First-principles data

| Compound | Symmetry | System | Theory | Remark | Result |
|---|---|---|---|---|---|
| cubic Al | Fm-3m | freestanding 0.69 nm (111) film, 3 atomic layers thick, top surface covered by an ordered oxygen overlayer at 7.3 atoms nm⁻² | r²SCAN | this method missed its lab check on elements' work functions | work function (mean of the top and bottom faces) 4.10 eV |
| bare Cu(111) slab | - | reaction Hf(NMe2)4 → Hf(NMe2)3* + NMe2* (Hf(NMe2)4 = tetrakis(dimethylamido)hafnium) at a full inhibitor layer of iodoethane (bound by EtI → C2H5* + I*; 2.7 per nm²), less one molecule per cell,, 1.48 nm² of surface per supercell | r2SCAN+rVV10 | the inhibitors move aside, over an unknown barrier | reacting Hf-N distance at the transition state 3.00 Å; reacting Hf-Cu distance at the transition state 3.08 Å; reacting N-Cu distance at the transition state 2.04 Å |
| Al3Sc growth by thermal ALD (ScBr3 → Al(CH3CH(CH2)CH3)3) on Al3Sc(111) with Al/Sc termination | - | doses: 10 Pa for 2 s then 100 Pa for 10 s, with 5 s purges | a mean-field microkinetic model on rev-vdW-DF2 (worse than guessing on published processes) | this model missed its lab check; the cycles deposit an excess of the co-reactant's metal, with solid C favoured; the co-reactant alone keeps depositing its own metal; growth may be false, as a reactant would probably just condense | net Al growth per cycle (300 °C) 28000 atoms/nm²; net Sc growth per cycle (300 °C) 0.059 atoms/nm² |
| N vacancy close to the GaN(0001)/Al2O3 interface | - | 4.1 Å into GaN from interface 1, Ga-polarity (0001) face of GaN touching Al2O3, 4 bonds to Ga | HSE06 | one site in one model; this method missed its lab check | transition level above valence band of amorphous Al2O3 (+1/0) 3.34 eV; transition level below conduction band of amorphous Al2O3 (+1/0) 2.10 eV; transition level above valence band of GaN (0/-1) 3.02 eV; transition level below conduction band of GaN (0/-1) 0.19 eV; transition level above valence band of amorphous Al2O3 (0/-1) 3.41 eV; transition level below conduction band of amorphous Al2O3 (0/-1) 2.03 eV |
| W substituted for Si at the (211) twin boundary of C11b-type WSi2 | - | one antisite atom per 0.85 nm² | PBEsol | not checked against measurements | segregation energy from a substitutional site in bulk WSi2 (negative if bound) (most stable site) -3.23 eV |
| the gas-phase dissociative ionization e⁻ + SnMe(NH2) → SnMe + NH2⁺ + 2 e⁻ | - | - | PBE0-D3(BJ)//ωB97X-D3(BJ) | not checked against measurements | thermochemical threshold energy at 0 K 14.24 eV |
| gas-phase dissociative electron attachment e⁻ + PtCp(OH) → Pt(OH) + Cp⁻ | - | - | ωB97M-V//ωB97X-D3(BJ) | not checked against measurements | thermochemical threshold energy at 0 K 1.50 eV |
| OSG (SiCOH) with one methyl group per three Si atoms (modeled as Si30C10O55H30) | - | reaction Si-O + HF → Si-F + H-O of one molecule with one Si-O bond, r(Si–O) = 1.63 Å, θ(Si–O–Si) = 151°, one bond selected for low E_product, attacked Si CN = 3 (O) + 1 (C), leaving O CN = 2 (Si) | r2SCAN+rVV10 | not checked against measurements; the glass is a bond-switching model | energy of the molecule beside the bond before it reacts (relative to the free gas and the empty glass) -0.14 eV |
| As in place of one Co atom 3.0 Å below the Co/Si-terminated CoSi(100) surface | - | - | r2SCAN+rVV10 on rescaled rev-vdW-DF2 geometries | the same calculation in rev-vdW-DF2 missed its lab check on pure metals; the slab may have a lower magnetic state; metastable, as a structure with a displaced host atom lies over 1 eV lower | segregation energy (from the like site 4.3 Å deep, negative if this site is favored) -0.97 eV |
| S substituting for Co at the coincidence interface of Si-terminated CoSi2(111) with Ti(0001) | - | 1 solute per 0.86 nm², 7:12 surface unit cell match, twist angle 10.9°, Ti strain -2.2% and -2.2% | r²SCAN | not checked against measurements; an idealized interface, with no sites tried inside the Ti; the partner has distorted; the fracture surfaces are metastable; a lower, rearranged form isn't counted; the host has moments that may be an artifact; the interface was relaxed in a higher electronic state; the conductor would break within itself first | free-surface segregation energy from a substitutional site in bulk CoSi2 (negative if bound) (solute on the CoSi2 fracture surface) -2.32 eV |
| 4H-CSi | - | vanadium-for-carbon substitution, 4H polytype, quasi-cubic C site, neutral charge state with 3 unpaired electrons, V relaxed off-site into an interstitial–vacancy-like pair | PBEsol (partly with r2SCAN force constants) + T-matrix | not checked against measurements; leaves out scattering by the defect's spin or reorientation; from a small supercell, whose images affect the defect strongly | resonant phonon-scattering frequency 5.0 THz |
| In-Ga-Zn oxide (amorphous, 1:3:2 metal atomic ratio) | - | Ga atom (neighbours O at 1.81, 1.85 and 1.87 Å; H at 1.84 Å; nearest metal Zn at 2.83 Å; 1.79 Å from the defect) at an O vacancy holding one H (charge 0; as H on metal; the missing O was bonded to 2 Ga and 1 Zn; nearest metals Ga at 1.8 Å, Ga at 1.9 Å, Zn at 2.6 Å, Ga at 3.5 Å and Zn at 3.6 Å) | r²SCAN | not checked against measurements; a learned potential made the glass; this method's Ga and In couplings were 30 to 70% too small in two measured radicals; the isotropic part lacks core polarization; this form is never the stable one in HSE06 | isotropic ⁶⁹Ga hyperfine coupling 840 MHz; principal ⁶⁹Ga hyperfine value (smallest in size) 804 MHz; principal ⁶⁹Ga hyperfine value (middle in size) 806 MHz; principal ⁶⁹Ga hyperfine value (largest in size) 910 MHz |
| (101) face of alpha-cristobalite SiO2 with 2.4 O-bound trimethylsilyl groups and 2.4 OH groups per square nanometre | - | surface O atom (bonded to Si, and to O of the adsorbate; 5.5 Å below the adsorbate-free surface's top heavy atom) beside adsorbed atomic O, 0.61 nm⁻² coverage | r2SCAN+rVV10 | one of several forms of this termination; at best metastable, as a reacted form is lower; a bond of the surface opens | bond length O-Si 1.66 Å; bond length O-O (to the adsorbate) 1.49 Å |
| gas-phase dissociative electron attachment e⁻ + SiHMeCl → SiHMe⁻ + Cl | - | - | PBE0-D3(BJ)//ωB97X-D3(BJ) | not checked against measurements | thermochemical threshold energy at 0 K 3.10 eV |
| w-GaN:(Zn,O) with Zn substituting 4.17% of cations and O substituting 4.17% of anions | - | zero pressure, single Ga46Zn2N46O2 SQS realization, uniform (no nucleation or domain walls) switching through the layered hexagonal structure | r2SCAN+rVV10 | - | volume per cation site (at the transition state) 22.24 Å³; c/a ratio (at the transition state) 1.424; calculated band gap (at the transition state) 1.83 eV |
| hexagonal AgLaMg | P-62m | r²SCAN geometry | LAK + Boltzmann transport with a constant relaxation time | the same calculation in r2SCAN missed its lab check on Hall coefficients for a constant mean free path | ordinary weak-field Hall coefficient at 295 K (negative if electron-like) (field along a) 1.63 ×10⁻¹⁰ m³/C; ordinary weak-field Hall coefficient at 295 K (negative if electron-like) (field along c) 8.93 ×10⁻¹⁰ m³/C; ordinary weak-field Hall coefficient at 295 K (negative if electron-like) (averaged over directions) 4.06 ×10⁻¹⁰ m³/C |
| the gas-phase dissociative electron attachment e⁻ + GaF2 → GaF + F⁻ | - | - | CCSD(T)//ωB97X-D3(BJ) | not checked against measurements | thermochemical threshold energy at 0 K -0.45 eV |
| gaseous IrFCl⁺ | - | quintet, cation of: chlorofluoroiridium | ωB97M-V//ωB97X-D3(BJ) | the singlet is spin-contaminated, so the true gap may differ much | electronic energy of the singlet relative to the quintet 0.47 eV |
| the gas-phase dissociation HfO(OH)⁻ → HfO + OH⁻ | - | - | ωB97M-V//ωB97X-D3(BJ) | not checked against measurements | dissociation energy at 0 K 4.50 eV |
| tetragonal (P42/nmc) Hf0.5Zr0.5O2 with Sc on 6.25% of the cation sites and compensating vacancies on 1.56% of the O sites | - | clamped to the polar phase's (111) plane at +1% biaxial strain, in its own lowest orientation, one quasi-random Hf15Zr15Sc2O63 cell | r2SCAN+rVV10 | - | mean Bader charge of Sc 2.13 e; mean Bader charge of Hf 2.73 e; mean Bader charge of Zr 2.69 e; mean Bader charge of O -1.36 e |
| W | Im-3m | free-standing 1.65 nm diameter [111] nanowire, 37 atoms per repeat | r²SCAN | - | share of the bulk's bonds lost in the ideal cut (bonds of up to 3.3 Å) 16 %; share of undercoordinated atoms in the ideal cut 49 % |
| amorphous HfO2 surface bearing 6.7 OH groups per nm² | - | full inhibitor layer of pyridine (bound by pyridine → pyridine*), 1.19 nm² supercell, coverage of 1.7 molecules/nm² | ωB97M-V//r2SCAN+rVV10 | r2SCAN+rVV10 missed its lab check on layers' densities and losses; one more molecule would fit; one patch of a glass that a learned potential made; this layer may not form | mean reaction energy per molecule -1.20 eV; reaction energy of putting back the most weakly held molecule -0.92 eV |
| a-InGaZnO4 (low density, 4.75 g/cc) | - | Zn atom (neighbours O at 1.85, 1.88, 1.92 and 2.47 Å; nearest metal Ga at 2.94 Å; 3.18 Å from the defect) at interstitial H (charge +1; as a hydroxyl; nearest metals Ga at 2.4 Å, In at 2.7 Å, Zn at 2.9 Å, In at 2.9 Å and Zn at 3.2 Å) | LAK ΔSCF on r2SCAN geometries | not checked against measurements; a learned potential made the glass; without the cell's charged background, about 0.2 eV higher per unit of positive charge | core-level Zn 2p binding-energy shift (relative to its element's mean in the defect-free film) 0.52 eV |
| O vacancy with added F near the interface of SiO2 on Si0.75Ge0.25(001) strained to Si | - | 1.8 Å into the a-SiO2 from interface 1 | HSE06 | one site in one model; this method missed its lab check | isotropic Si-29 hyperfine coupling of the atom with the most spin (charge state 0) -413.5 MHz |
| Al* on Al-terminated Al3Ti(110) | - | slab area 1.4 × 10⁻¹⁴ cm² per cell | rev-vdW-DF2 | - | work function (6.4 per nm²) 4.42 eV; mean Bader charge per adsorbate (6.4 per nm²) -0.02 e; work function (17.1 per nm²) 4.32 eV; mean Bader charge per adsorbate (17.1 per nm²) 0.00 e |
| [GeF3(OH)2]⁻ in aqueous solution | - | TBPY-5 geometry, singlet spin state | ωB97M-V/SMD//B3LYP-D4 with no outer waters | - | lowest Wiberg bond order from Ge to F 0.49; highest Wiberg bond order from Ge to F 0.58; Wiberg bond order from Ge to hydroxide 0.74 |
| gas-phase dissociative electron attachment e⁻ + Zr(NCO)(OMe)3 → Zr(NCO)(OMe)2 + OCH3⁻ | - | - | r2SCAN-D4//ωB97X-D3(BJ) | not checked against measurements | thermochemical threshold energy at 0 K 3.30 eV |
| reaction 3 MoCl4(g) + 7/2 SiH2I2(g) → Mo3Si(s) + 5/2 SiCl2(g) + 7 HCl(g) + 7 I(g) | - | - | RPBE//rev-vdW-DF2 | this method missed its lab check, putting depositions too far uphill | electronic reaction energy 12.16 eV; reaction free energy with each gas at 1 bar (200 °C) 6.83 eV; reaction free energy with each gas at 1 bar (300 °C) 5.75 eV; reaction free energy with each gas at 1 bar (400 °C) 4.67 eV |
| In-Ga-Zn oxide (amorphous, 2:2:1 metal atomic ratio) | - | O atom (bonded to 1 In, 2 Ga and 1 Zn; 3.31 Å from the defect) at interstitial H (charge -1; as a hydroxyl; nearest metals Ga at 2.3 Å, In at 2.4 Å, In at 2.4 Å, Zn at 2.5 Å and Ga at 2.5 Å) | LAK on r2SCAN geometries | such values missed their lab check; a learned potential made the glass; it may ionize in a larger cell; metals trap two of the electrons, and in HSE06 such forms are almost never as stable as charge +1 | quadrupole coupling C_Q of ¹⁷O -2.32 MHz |
| C2H5(ads) → C2H4(ads) + H(ads) on NiSi(111) with mixed Ni/Si termination | - | - | harmonic transition-state theory on rev-vdW-DF2 | this method missed its lab check on barriers | log10 of the forward rate constant in s⁻¹ (200 °C) -2.6; log10 of the forward rate constant in s⁻¹ (300 °C) -0.1; log10 of the forward rate constant in s⁻¹ (400 °C) 1.7; log10 of the backward rate constant in s⁻¹ (300 °C, per site at unit coverages) -1.5 |
| the reaction CH3C(C)C(C)(CH3)O* → CH3C(C)C(CH3)O* + C* on Ru(0001) | - | - | rev-vdW-DF2 | this method missed its lab check | activation barrier from the adsorbed reactant 0.77 eV |
| an O vacancy near the interface of amorphous Al2O3 on amorphous SiO2 | - | 5.9 Å into the amorphous SiO2 from interface 2, at a site bonded to 2 Si | HSE06 | one site in one model; not converged with the cell's size; this method missed its lab check; includes rebonding | mass-weighted displacement ΔQ between the charge states (+2/0) 17.0 amu^½ Å |